| Crystal | Space group | Case | Theory | Remark | Result |
|---|---|---|---|---|---|
| RhCo7 | P-6m2 | - | DFT-PBEsol | - | DOS near EF (about ±0.4 eV) 1.103 states/eV per atom; degree of spin polarisation around EF -28.06 %; maximum atom-resolved spin moment 1.743 μ_B |
| tetragonal KTlSe2 | I4/mcm | (101)-oriented surface, 13.2 Å thick | HSE12s+SOC | doubtful: it includes the strain energy of another functional's geometry | specific surface energy 0.31 J/m² |
| In3BiTe | P21/m | (010) surface, 7.1 Å film | DFT-PBEsol | - | average nearest-neighbor distance ⟨dNN⟩ 2.941 Å; z_max − z_min of the slab's atomic positions 5.082 Å; shortest interatomic distance 2.826 Å |
| rhombohedral AgCuF6 | R-3 | (10-10)-oriented surface, 4.5 Å thick | r2SCAN+rVV10 | - | calculated band gap 0.88 eV |
| orthorhombic ScZnSn | Pnma | neutral Zn antisite on the Sn site (Zn_Sn), 24-atom host supercell, chemical potentials taken from the elemental phases | DFT-PBEsol | - | E_f 0.30 eV |
| monoclinic BaCuCrTe3 | P21/m | (010)-oriented surface, 10.5 Å thick | DFT-r2SCAN | - | specific surface energy 0.53 J/m² |
| tetragonal ordered Cd0.8Hg0.2Te | I-4m2 | - | DFT-PBEsol | - | Debye temperature (elastic) 155.1 K |
| tetragonal BaLaFeO4 | I4mm | (100)-oriented surface, 9.4 Å thick | SevenNet-0 (machine-learned potential) | - | specific surface energy 0.77 J/m² |
| monoclinic NbVW2O10 | C2 | - | DFT-HSE06 | doubtful: it includes the strain energy of another functional's geometry | ΔHf -2.28 eV per atom |
| rhombohedral Li2IrCl6 | R-3 | S-for-Cl substitution (S_Cl), with 16.7% sulfur | DFT (LDA) | - | DOS near EF (about ±0.4 eV) 0.318 states/eV per atom; degree of spin polarisation around EF -31.64 %; total spin magnetic moment of the cell 1.98 μ_B; maximum atom-resolved spin moment 0.554 μ_B |
| monoclinic ordered InP0.5As0.5 | Cc | - | DFT-HSE06 | - | calculated maximum gap around the Fermi energy 0.825 eV; calculated energy gap between occupied and unoccupied states 0.825 eV |
| orthorhombic NbRuP | Pnma | (001)-oriented surface, 3.6 Å thick | DFT-PBEsol | - | DOS near EF (about ±0.2 eV) 1.059 states/eV per atom |
| triclinic Ru2Nb2C3 | P-1 | - | DFT-HSE06 | - | DOS near EF (about ±0.4 eV) 0.281 states/eV per atom |
| triclinic Cs2AuCdO | P-1 | neutral missing Cs atom (v_Cs) (3-fold site), 30-atom host supercell, chemical potentials taken from the elemental phases | r2SCAN+SOC | doubtful: it includes the strain energy of another functional's geometry | E_f 1.46 eV |
| trigonal RaCa2As2 | P-3m1 | - | r2SCAN+SOC | - | conduction-band effective mass 0.58 m0 |
| rhombohedral ordered Rb0.8K0.2H | R-3m | neutral missing Rb atom (v_Rb) (site 2 of 2), supercell of 40 atoms | DFT-r2SCAN | - | average outward relaxation of the first-neighbor shell around the defect 0.235 Å; maximum change in position of a host atom 0.244 Å |
| tetragonal La3Fe2B2N3 | I4/mmm | (100)-oriented surface, 7.3 Å thick | DFT (LDA) | doubtful: it includes the strain energy of another functional's geometry | specific surface energy 1.73 J/m² |
| rhombohedral NiPtO3 | R-3 | (11-20)-oriented surface, 10.3 Å thick | r2SCAN+rVV10 | not the ground state; doubtful: the run may have ended in a false, metastable or unconverged electronic or spin state | magnetic moment 0.40 μB/atom |
| Se | - | slab cut parallel to the (001) plane, thickness ≈ 11 Å | DFT (LDA) | - | work function Φ 5.09 eV |
| monoclinic Ag4CuAl3 | P2/m | (110)-oriented surface, 12.3 Å thick | DFT (LDA) | - | work function Φ 4.65 eV |
| tetragonal La2Ni4GeSi3 | P-4m2 | neutral La antisite on the Ni site (La_Ni) (site 2 of 3), 30-atom host supercell, chemical potentials taken from the elemental phases | DFT-r2SCAN | - | E_f 3.04 eV |
| orthorhombic HgZn3SeTe3 | Amm2 | Al-for-Zn substitution (Al_Zn) (next to 1 Se and 3 Te), 1 in every 12 substituted | DFT-PBEsol | - | energy of substitution 0.56 eV |
| Mg2VI6 | C2/m | sheet, 1 layer | r2SCAN+SOC | - | maximum atom-resolved spin moment 2.671 μ_B; largest orbital moment magnitude on any atom 0.013 μ_B |
| rhombohedral Ag4CuS2 | R-3m | - | BEEF-vdW | - | calculated band gap 0.00 eV |